| compound | space group | system | functional | remark | result |
|---|---|---|---|---|---|
| TiMoAlC (titanium molybdenum aluminum carbide) | P3̄m1 | - | PBEsol | - | bulk modulus K 173 GPa |
| Au-Cu-Sn-Bi compound AuCuSnBi | Pmm2 | Pb_{Sn} (next to 4 Au and 2 Cu), Pb doping level: 25% | vdW-DF | - | average DOS within approximately ±0.4 eV of the Fermi level 0.428 states/eV per atom |
| Cd₃S₂Se | Imm2 | - | HSE06@PBE | - | calculated smallest direct gap 1.681 eV |
| ordered AlSe₀.₅S₀.₅ | P6₃mc | - | PBE+D3 | doubtful: it includes the strain energy of another functional's geometry | formation enthalpy -0.81 eV/atom |
| ZrTiGe₂O₈ | Immm | neutral V_{Zr}, supercell size: 48 atoms | PBEsol | doubtful: the moment doesn't fit the electron count, so bands are partly filled on this k-mesh | net spin magnetic moment per cell 2.889 Bohr magnetons; largest single-site spin moment (m_max) 0.467 Bohr magnetons |
| ordered SnS₁.₅Te₀.₅ | P3m1 | neutral V_{S} (site 2 of 3), supercell size: 24 atoms | PBE+D3(BJ) | - | mean outward NN displacement Δr around the defect -0.164 Å; maximum atomic displacement in the host lattice 0.356 Å |
| Hg₃SeTe₂ | P3m1 | - | PBEsol | - | atomic volume 32.8 A^3/atom |
| WO2F2 | Cmcm | sheet, 1 layer | rev-vdW-DF2 | - | mean NN distance 1.822 Å; thickness excluding van der Waals radii 3.687 Å; a 5.470 Å; b 5.479 Å |
| Pd-Ni compound PdNi₃ | P4/mmm | Ag_{Pd}, Ag doping level: 12.5% | PBE | doubtful: the average over energy may be far from the value at the Fermi level itself, and can even change the other way | spin polarisation in the vicinity of the Fermi level -64.10 % |
| ordered Zr₀.₂₅Ti₀.₇₅N | C2/m | Pb_{Ti} (site 1 of 2), Pb doping level: 8.33% | PBEsol | - | average DOS within approximately ±0.4 eV of the Fermi level 0.380 states/eV per atom |
| Au-In-Sn compound Au₂In₃Sn | R3̄m | - | SevenNet-l3i5 (machine-learned potential) | - | atomic volume 25.3 A^3/atom |
| AuZn | P63/mmc | (10-10) surface, 13.6 Å film | rev-vdW-DF2 | - | workfunction 4.30 eV |
| InGa2Sb3 | I-4m2 | (100) surface, 6.6 Å film | r2SCAN | - | mean NN distance 2.697 Å; extent of the slab's atomic coordinates along the surface normal 5.086 Å; shortest interatomic contact 2.656 Å |
| alpha-NiS(101̄0) surface | - | 9.0 Å thick film | PBE | - | workfunction 5.37 eV |
| Zn₂AsBr(112̄0) surface | R3m | 8.1 Å thick film | WC | doubtful: it includes the strain energy of another functional's geometry | surface energy per unit area 0.30 J/m² |
| TiSiO₄ | Pmn2₁ | - | PBE | doubtful: it includes the strain energy of another functional's geometry | formation enthalpy -2.73 eV/atom |